Calculated properties

RbCu2I3 (Pnma, no. 62) was studied in r2SCAN+rVV10, where its average Rb Bader charge equals 0.83 e, its average Cu Bader charge equals 0.35 e and its average I Bader charge equals -0.51 e.

Tl4TeBr2 (I-42d, no. 122) was studied in r2SCAN+rVV10, where its average Tl Bader charge equals 0.54 e, its average Te Bader charge equals -0.81 e and its average Br Bader charge equals -0.67 e.

C2H6N3O4PS (Cc, no. 9) was studied in r2SCAN+rVV10, where its average C Bader charge equals 0.79 e, its average H Bader charge equals 0.53 e, its average P Bader charge equals 3.87 e, its average O Bader charge equals -1.51 e, its average N Bader charge equals -0.99 e and its average S Bader charge equals 0.40 e.

LaVN3 (P1) was studied in r2SCAN, where its average La Bader charge equals 1.97 e, its average V Bader charge equals 1.93 e and its average N Bader charge equals -1.30 e.

Within r2SCAN, Sc6Ir5Ge (Immm, no. 71) is found to have an average Sc Bader charge of 1.62 e, an average Ir Bader charge of -1.74 e and an average Ge Bader charge of -1.02 e.

Within r2SCAN, CaCF (C2/m) is found to have an average Ca Bader charge of 1.63 e, an average C Bader charge of -0.78 e and an average F Bader charge of -0.86 e.

Within r2SCAN+U+rVV10, Rb2CrCl5 (P4/mmm, no. 123) is found to have an average Rb Bader charge of 0.88 e, an average Cr Bader charge of 1.67 e and an average Cl Bader charge of -0.69 e.

GaSbTe2 (R-3m) was studied in r2SCAN+rVV10, where its average Ga Bader charge equals 0.42 e, its average Sb Bader charge equals 0.54 e and its average Te Bader charge equals -0.48 e.

ZnInCl3 (P1, no. 1) was studied in r2SCAN+rVV10, where its average Zn Bader charge equals 1.17 e, its average In Bader charge equals 0.81 e and its average Cl Bader charge equals -0.66 e.

ZrPd2Al5 (I4/mmm, no. 139) was studied in r2SCAN, where its average Zr Bader charge equals 0.86 e, its average Pd Bader charge equals -2.09 e and its average Al Bader charge equals 0.66 e.

Ni3Al9Si (P63/mmc, no. 194) was studied in r2SCAN, where its average Ni Bader charge equals -2.56 e, its average Al Bader charge equals 0.94 e and its average Si Bader charge equals -0.81 e.

Within r2SCAN+rVV10, C13H8Br3CuN2O (Pc, no. 7) is found to have an average N Bader charge of -1.29 e, an average H Bader charge of 0.17 e, an average Cu Bader charge of 0.57 e, an average C Bader charge of 0.19 e, an average O Bader charge of -1.16 e and an average Br Bader charge of -0.24 e.

Within r2SCAN, BaGdB12 (P4/mmm) is found to have an average Ba Bader charge of 1.38 e, an average Gd Bader charge of 1.87 e and an average B Bader charge of -0.27 e.

Within r2SCAN+rVV10, C18H8O2S2 (P21/c, no. 14) is found to have an average C Bader charge of 0.04 e, an average H Bader charge of 0.12 e, an average O Bader charge of -1.19 e and an average S Bader charge of 0.34 e.

Within r2SCAN+U, Ag2PuF6 (Immm, no. 71) is found to have an average Ag Bader charge of 0.83 e, an average Pu Bader charge of 2.77 e and an average F Bader charge of -0.74 e.

Within r2SCAN, SrY2Rh9 (R-3m) is found to have an average Sr Bader charge of 1.35 e, an average Y Bader charge of 1.72 e and an average Rh Bader charge of -0.53 e.

Within r2SCAN, Mg2ZrZn3 (P4/mmm) is found to have an average Mg Bader charge of 1.54 e, an average Zr Bader charge of 1.02 e and an average Zn Bader charge of -1.37 e.

Within r2SCAN, Sc2NiP2 (P63/mmc, no. 194) is found to have an average Sc Bader charge of 1.68 e, an average Ni Bader charge of -0.38 e and an average P Bader charge of -1.49 e.

SbAsO4 (P21/m, no. 11) was studied in r2SCAN+rVV10, where its average Sb Bader charge equals 2.13 e, its average As Bader charge equals 2.85 e and its average O Bader charge equals -1.24 e.

La2AsTe (R-3m) was studied in r2SCAN+rVV10, where its average La Bader charge equals 1.59 e, its average As Bader charge equals -1.81 e and its average Te Bader charge equals -1.36 e.

Within r2SCAN, Pt5Zn2Si (Pbam, no. 55) is found to have an average Pt Bader charge of -0.59 e, an average Zn Bader charge of 0.76 e and an average Si Bader charge of 1.46 e.

Ba3InGaSi2 (Imm2, no. 44) was studied in r2SCAN, where its average Ba Bader charge equals 1.18 e, its average In Bader charge equals -0.41 e, its average Ga Bader charge equals -0.51 e and its average Si Bader charge equals -1.32 e.

Within r2SCAN+rVV10, Rb4LuSbCl12 (P4/mmm, no. 123) is found to have an average Rb Bader charge of 0.88 e, an average Lu Bader charge of 2.11 e, an average Sb Bader charge of 2.33 e and an average Cl Bader charge of -0.66 e.

lanthanum ditelluride (Immm, no. 71) was studied in r2SCAN+rVV10, where its average La Bader charge equals 1.70 e and its average Te Bader charge equals -0.85 e.